DFT results

## amorphous indium zinc oxide with an atomic In:Zn ratio of 1:3, O atom (bonded to 1 In and 3 Zn; 3.73 Å from the defect) at interstitial H (charge -1; as H on metal; nearest metals Zn at 1.6 Å, Zn at 1.9 Å, In at 2.9 Å, Zn at 3.0 Å and Zn at 3.0 Å)
DFT (r2SCAN) results
remark: not checked against measurements; a learned potential made the glass; usually not the lowest form at this charge; without the cell's charged background, about 0.2 eV higher per unit of positive charge; with the core hole its sign may differ
ΔEB(O 1s, initial state) with respect to the pristine-film O average: 0.31 eV
initial-state contribution to the O 1s binding energy shift, referenced to the same atom with no defect present: 0.16 eV

## non-crystalline InGaZnO4 formed by cooling at 270 kelvin per picosecond, O atom (bonded to 1 In and 3 Zn; 2.67 Å from the defect) at an O vacancy holding two H (charge 0; as two H on metals; the missing O was bonded to 1 In, 1 Ga and 2 Zn; nearest metals Ga at 1.8 Å, Zn at 2.0 Å, In at 2.2 Å, Zn at 2.3 Å and In at 3.6 Å)
DFT (r2SCAN) results
remark: not checked against measurements; a learned potential made the glass; with the core hole its sign may differ
ΔEB(O 1s, initial state) with respect to the pristine-film O average: 0.22 eV
initial-state contribution to the O 1s binding energy shift, referenced to the same atom with no defect present: 0.27 eV

## amorphous phase of In-Ga-Zn-O with 1:3:2 cation stoichiometry, O atom (of a hydroxyl; neighbours Zn at 1.99 Å (which has 5 O), Zn at 2.01 Å (4 O); H at 0.969 Å; 0.97 Å from the defect) at interstitial H (charge -1; as a hydroxyl; nearest metals Zn at 2.4 Å, Zn at 2.5 Å, Zn at 2.8 Å, In at 2.9 Å and Ga at 2.9 Å)
DFT (r2SCAN) results
remark: not checked against measurements; a learned potential made the glass; metals trap two of the electrons, and in HSE06 such forms are almost never as stable as charge +1; without the cell's charged background, about 0.2 eV higher per unit of positive charge; with the core hole its sign may differ
ΔEB(O 1s, initial state) with respect to the pristine-film O average: 0.32 eV
initial-state contribution to the O 1s binding energy shift, referenced to the same atom with no defect present: -0.38 eV

## amorphous phase of In-Ga-Zn-O with 2:2:1 cation stoichiometry, O atom (bonded to 2 In, 1 Ga and 1 Zn; to 1 In, 1 Ga and 1 Zn without the defect; 3.30 Å from the defect) at interstitial H (charge -1; as H on metal; nearest metals Zn at 1.6 Å, In at 2.1 Å, Ga at 2.7 Å, In at 2.8 Å and In at 3.3 Å)
DFT (r2SCAN) results
remark: not checked against measurements; a learned potential made the glass; usually not the lowest form at this charge; includes a lasting rearrangement of the glass; without the cell's charged background, about 0.2 eV higher per unit of positive charge; with the core hole its sign may differ
ΔEB(O 1s, initial state) with respect to the pristine-film O average: 0.35 eV
initial-state contribution to the O 1s binding energy shift, referenced to the same atom with no defect present: 0.26 eV

## amorphous phase of In-Ga-Zn-O with 1:1:2 cation stoichiometry, O atom (bonded to 1 In and 2 Zn; 2.93 Å from the defect) at an O vacancy (charge +2; the missing O was bonded to 2 In and 2 Zn; nearest metals Zn at 2.1 Å, In at 2.1 Å, In at 2.5 Å, Zn at 2.7 Å and Zn at 3.3 Å)
DFT (r2SCAN) results
remark: not checked against measurements; a learned potential made the glass; without the cell's charged background, about 0.2 eV higher per unit of positive charge; with the core hole its sign may differ
ΔEB(O 1s, initial state) with respect to the pristine-film O average: -0.01 eV
initial-state contribution to the O 1s binding energy shift, referenced to the same atom with no defect present: 0.20 eV

## amorphous phase of In-Ga-Zn-O with 2:1:1 cation stoichiometry, O atom (bonded to 3 In and 1 Zn; to 3 In without the defect; 3.01 Å from the defect) at an O vacancy holding one H (charge -1; as H on metal; the missing O was bonded to 1 In and 2 Ga; nearest metals Ga at 1.9 Å, In at 2.0 Å, Ga at 2.7 Å, Zn at 3.1 Å and Zn at 3.3 Å)
DFT (r2SCAN) results
remark: not checked against measurements; a learned potential made the glass; it may ionize in a larger cell; metals trap two of the electrons, and in HSE06 such forms are almost never as stable as charge +1; without the cell's charged background, about 0.2 eV higher per unit of positive charge; with the core hole its sign may differ
ΔEB(O 1s, initial state) with respect to the pristine-film O average: -0.30 eV
initial-state contribution to the O 1s binding energy shift, referenced to the same atom with no defect present: 0.03 eV

## amorphous indium gallium oxide with an atomic In:Ga ratio of 1:1, O atom (neighbours Ga at 1.83 Å (which has 4 O), In at 2.14 Å (4 O), In at 2.17 Å (6 O); 2.18 Å from the defect) at an O vacancy (charge +2; the missing O was bonded to 1 In and 2 Ga; nearest metals Ga at 2.3 Å, Ga at 2.3 Å, Ga at 2.6 Å, Ga at 2.8 Å and In at 3.1 Å)
DFT (r2SCAN) results
remark: not checked against measurements; a learned potential made the glass; without the cell's charged background, about 0.2 eV higher per unit of positive charge; with the core hole its sign may differ
ΔEB(O 1s, initial state) with respect to the pristine-film O average: 0.52 eV
initial-state contribution to the O 1s binding energy shift, referenced to the same atom with no defect present: 0.51 eV

## amorphous phase of In-Ga-Zn-O with 5:1:6 cation stoichiometry, O atom (bonded to 2 In and 2 Zn; 3.79 Å from the defect) at interstitial H (charge -1; as a hydroxyl; nearest metals Zn at 2.4 Å, Zn at 2.5 Å, In at 2.7 Å, Zn at 2.9 Å and Zn at 3.3 Å)
DFT (r2SCAN) results
remark: not checked against measurements; a learned potential made the glass; it may ionize in a larger cell; metals trap two of the electrons, and in HSE06 such forms are almost never as stable as charge +1; without the cell's charged background, about 0.2 eV higher per unit of positive charge; with the core hole its sign may differ
ΔEB(O 1s, initial state) with respect to the pristine-film O average: -0.01 eV
initial-state contribution to the O 1s binding energy shift, referenced to the same atom with no defect present: -0.03 eV

## amorphous indium gallium oxide with an atomic In:Ga ratio of 1:2, O atom (neighbours Ga at 1.83 Å (which has 4 O), Ga at 1.89 Å (4 O), Ga at 1.97 Å (5 O); 2.29 Å from the defect) at an O vacancy holding one H (charge +1; as H on metal; the missing O was bonded to 4 Ga; nearest metals Ga at 1.8 Å, Ga at 2.0 Å, Ga at 2.2 Å, Ga at 2.2 Å and Ga at 3.3 Å)
DFT (r2SCAN) results
remark: not checked against measurements; a learned potential made the glass; without the cell's charged background, about 0.2 eV higher per unit of positive charge; with the core hole its sign may differ
ΔEB(O 1s, initial state) with respect to the pristine-film O average: 0.46 eV
initial-state contribution to the O 1s binding energy shift, referenced to the same atom with no defect present: 0.63 eV

## amorphous indium zinc oxide with an atomic In:Zn ratio of 2:1, O atom (bonded to 3 In and 1 Zn; 3.89 Å from the defect) at interstitial H (charge -1; as a hydroxyl; nearest metals In at 2.5 Å, Zn at 2.6 Å, In at 2.7 Å, In at 2.9 Å and In at 2.9 Å)
DFT (r2SCAN) results
remark: not checked against measurements; a learned potential made the glass; it may ionize in a larger cell; metals trap two of the electrons, and in HSE06 such forms are almost never as stable as charge +1; includes a lasting rearrangement of the glass; without the cell's charged background, about 0.2 eV higher per unit of positive charge; with the core hole its sign may differ
ΔEB(O 1s, initial state) with respect to the pristine-film O average: 0.30 eV
initial-state contribution to the O 1s binding energy shift, referenced to the same atom with no defect present: 0.07 eV

## amorphous gallium zinc oxide with an atomic Ga:Zn ratio of 1:5, O atom (of a hydroxyl; neighbours Ga at 1.93 Å (which has 4 O), Zn at 2.12 Å (4 O), Zn at 2.37 Å (3 O); H at 0.979 Å; 0.98 Å from the defect) at interstitial H (charge -1; as a hydroxyl; nearest metals Zn at 2.3 Å, Zn at 2.4 Å, Ga at 2.5 Å, Zn at 2.5 Å and Zn at 2.6 Å)
DFT (r2SCAN) results
remark: not checked against measurements; a learned potential made the glass; it may ionize in a larger cell; metals trap two of the electrons, and in HSE06 such forms are almost never as stable as charge +1; includes a lasting rearrangement of the glass; without the cell's charged background, about 0.2 eV higher per unit of positive charge; with the core hole its sign may differ
ΔEB(O 1s, initial state) with respect to the pristine-film O average: 0.87 eV
initial-state contribution to the O 1s binding energy shift, referenced to the same atom with no defect present: 1.07 eV

## amorphous In-Ga-Zn oxide (In:Ga:Zn = 2:1:2), O atom (bonded to 2 In and 1 Zn; 3.10 Å from the defect) at interstitial H (charge -1; as a hydroxyl; nearest metals Zn at 2.3 Å, In at 2.5 Å, Zn at 2.5 Å, In at 2.6 Å and Ga at 2.7 Å)
DFT (r2SCAN) results
remark: not checked against measurements; a learned potential made the glass; it may ionize in a larger cell; metals trap two of the electrons, and in HSE06 such forms are almost never as stable as charge +1; includes a lasting rearrangement of the glass; without the cell's charged background, about 0.2 eV higher per unit of positive charge; with the core hole its sign may differ
ΔEB(O 1s, initial state) with respect to the pristine-film O average: -0.41 eV
initial-state contribution to the O 1s binding energy shift, referenced to the same atom with no defect present: -0.18 eV

## amorphous phase of In-Ga-Zn-O with 2:1:3 cation stoichiometry, O vacancy holding one H (charge -1; with two electrons trapped on metals)
DFT (r2SCAN) results
remark: not checked against measurements; a learned potential made the glass; without the cell's charged background, about 0.2 eV higher per unit of positive charge; with the core hole its sign may differ; some sites may ionize in a larger cell; some sites include a lasting rearrangement of the glass; most sites are probably less stable than at charge +1
O 1s core-level shift ΔEB in the initial-state approximation, averaged over all O within 4 Å of the defect and referenced to those atoms without the defect (mean value for 6 sites): -0.06 eV
initial-state O 1s core-electron binding energy shift (ΔCEBE) from the same atoms in the defect-free host, averaged over O within 4 Å of the defect, minimum of 6 sites sampled: -0.15 eV
initial-state O 1s BE shift (avg. over O within 4 Å of the defect vs. same atoms without it, max. of 6 sites): 0.11 eV

## amorphous form of In2O3, O atom (bonded to 4 In; 3.79 Å from the defect) (the higher in shift of 2 such) at an O vacancy holding two H (charge 0; as two H on metals; the missing O was bonded to 4 In; nearest metals In at 2.0 Å, In at 2.2 Å, In at 2.3 Å, In at 2.6 Å and In at 3.7 Å)
DFT (r2SCAN) results
remark: not checked against measurements; a learned potential made the glass; with the core hole its sign may differ
ΔEB(O 1s, initial state) with respect to the pristine-film O average: 0.32 eV
initial-state contribution to the O 1s binding energy shift, referenced to the same atom with no defect present: -0.20 eV

## amorphous phase of In-Ga-Zn-O with 4:1:1 cation stoichiometry, O atom (bonded to 3 In and 1 Ga; 2.55 Å from the defect) at interstitial H (charge -1; as a hydroxyl; nearest metals Ga at 2.4 Å, In at 2.6 Å, In at 2.7 Å, In at 2.8 Å and In at 3.2 Å)
DFT (r2SCAN) results
remark: not checked against measurements; a learned potential made the glass; metals trap two of the electrons, and in HSE06 such forms are almost never as stable as charge +1; includes a lasting rearrangement of the glass; without the cell's charged background, about 0.2 eV higher per unit of positive charge; with the core hole its sign may differ
ΔEB(O 1s, initial state) with respect to the pristine-film O average: 0.22 eV
initial-state contribution to the O 1s binding energy shift, referenced to the same atom with no defect present: -0.09 eV

## amorphous indium gallium oxide with an atomic In:Ga ratio of 3:1, O atom (of a hydroxyl; neighbours In at 2.18 Å (which has 6 O), In at 2.23 Å (6 O), In at 2.30 Å (5 O); H at 0.994 Å; 0.99 Å from the defect) at interstitial H (charge -1; as a hydroxyl; nearest metals In at 2.7 Å, In at 2.7 Å, In at 2.7 Å, In at 2.8 Å and In at 2.9 Å)
DFT (r2SCAN) results
remark: not checked against measurements; a learned potential made the glass; it may ionize in a larger cell; metals trap two of the electrons, and in HSE06 such forms are almost never as stable as charge +1; without the cell's charged background, about 0.2 eV higher per unit of positive charge; with the core hole its sign may differ
ΔEB(O 1s, initial state) with respect to the pristine-film O average: 0.54 eV
initial-state contribution to the O 1s binding energy shift, referenced to the same atom with no defect present: 0.42 eV